{"compound": "PdRhAg", "space_group": "P2/m", "method": "hybrid DFT (HSE06)", "near-Fermi-level density of states (DOS, window half-width ≈ 0.4 eV) [states/eV per atom]": 0.780}
{"compound": "tetragonal TaMnIrRh", "space_group": "#119", "method": "DFT (r2SCAN)", "remark": "doubtful: it relaxed to a cell whose proportions differ from the given one's by over 8%", "near-Fermi-level density of states (DOS, window half-width ≈ 0.4 eV) [states/eV per atom]": 0.478, "highest spin moment of any atom [μB]": 4.044}